When a 2D sheet of Si4H (Cl substitution at the outermost H sites) is calculated with PBEsol, the mean NN distance is 2.236 Å, the z_max − z_min of the atomic positions is 14.39 Å and the nearest-neighbor distance between a substituted site and the rest of the film is 2.069 Å. When the MgZnO2(11-20) surface (R-3m) (film 4.5 angstroms in thickness) is calculated with PBEsol, the IP is 4.33 eV. We ran r2SCAN on the orthorhombic perovskite SZO(100) surface (Pnma) (film 8.7 angstroms in thickness) and found that its IP is 6.06 eV. We ran PBEsol on ScInN2 (P4/mmm) and found that its V/N is 11.9 Å³/atom. We ran PBEsol on a slab model of the (001) surface of calcium chloride (≈10 Å thick, Ca → Sr substitution at the outermost Ca sites) and found that its EA is 1.50 eV. When a sheet of MoSeTe (Cm) (1 layer) is calculated with HSE06@PBE (remark: doubtful), the IP is 5.59 eV. We ran PBE on a 2D sheet of W2MoS5Se (Cm) (2-layer slab) (remark: doubtful) and found that its IP is 5.46 eV. We ran MACE-MPA-0 (machine-learned potential) on Co3NiPtCu3Al8 (Pmm2) and found that its shear modulus (VRH average) is 59.85 GPa, its isotropic Young's modulus in the Voigt–Reuss–Hill (VRH) scheme is 160.2 GPa, its maximum phonon frequency at Γ (simulation cell) is 356.2 1/cm, its enthalpy of mixing ΔH_mix from the Pmm2 end members Co3Pt2Cu3Al8 and Co3Ni2Cu3Al8 is 3.623 meV per atom, its ν_VRH is 0.338 and its polycrystalline longitudinal sound velocity is 5.945 km s⁻¹. When a hafnium substitutional on niobium (Hf_Nb) in potassium niobate (Pm) ((001)-oriented, in-plane biaxial strain of +2.25%, 1 of 6 sites doped) is calculated with LDA (remark: doubtful: the moment doesn't fit the electron count, so bands are partly filled on this k-mesh), the total magnetization of the cell is 0.507 μB and the largest local spin magnetic moment μ_spin is 0.025 μB. We ran r2SCAN on a (101) film of CuO (about 8 Å thick, with Se for the outermost O) and found that its net spin moment is 0.11 μ_B/atom. We ran PBE on a neutral nitrogen-site vacancy (V_N) in Ga3NO3 (R-3m) (vs. pure elements, 28 atoms/cell) and found that its formation enthalpy is 3.11 eV. When a phosphorus substitutional on arsenic (P_As) in ZnSiAsBi (R3m) (on 1 of 7 sublattice sites) is calculated with PBEsol, the D(E) averaged from about 0.4 eV below to about 0.4 eV above EF is 0.076 states/eV per atom. We ran PBE on Rh2Co3CuNi2 (Fmm2) and found that its V/N is 12.1 Å³/atom. We ran r2SCAN on the C54 titanium digermanide(100) surface (film 3.7 angstroms in thickness) and found that its D(E) averaged from about 0.2 eV below to about 0.2 eV above EF is 0.564 states/eV per atom. When a 2D sheet of WPBr (R3m) (1L) is calculated with PET-OMAD-S+D3(BJ) (machine-learned potential), the cleaving energy is 1.01 J m⁻². When the (010) surface of MnPd4Zn (P21/m) (4.1 Å film) is calculated with r2SCAN (remark: not the ground state), the D(E) averaged from about 0.2 eV below to about 0.2 eV above EF is 0.378 states/eV per atom and the largest local spin magnetic moment μ_spin is 4.266 μB. We ran PBE on the α-quartz germania(0001) surface (film 13.4 angstroms in thickness) and found that its EA is 5.08 eV. We ran PBEsol on the PtNi2(001) surface (Immm) (film 11.6 angstroms in thickness) and found that its surface formation energy is 2.36 J m⁻². We ran PET-OMat-S (machine-learned potential) on the Cd3HgZnTe5(010) surface (Cm) (film 9.1 angstroms in thickness) and found that its surface formation energy is 0.17 J m⁻². When the (001) surface of tetragonal WSi2 (I4/mmm) (11.7 Å film) is calculated with optB88-vdW (remark: doubtful: it includes the strain energy of another functional's geometry), the surface formation energy is 2.50 J m⁻². When a zinc substitutional on scandium (Zn_Sc) in ScAl5N6 (R3) (on 1 of 4 sublattice sites) is calculated with LDA, the total magnetization of the cell is 0.996 μB and the largest local spin magnetic moment μ_spin is 0.218 μB. When WIr3O8 (Cmmm) is calculated with PBEsol, the D(E) averaged from about 0.4 eV below to about 0.4 eV above EF is 0.439 states/eV per atom. Measurements on CeO2 (Fm-3m) find an electron affinity of 4 eV (from conduction band minimum versus vacuum). When the fluorite cerium dioxide(111) surface (film 9.3 angstroms in thickness) is calculated with HSE06, the EA is 3.67 eV. When a 2D sheet of Ga2TeSe (R3m) (2-layer slab) is calculated with rVV10 (remark: doubtful), the IP is 4.95 eV.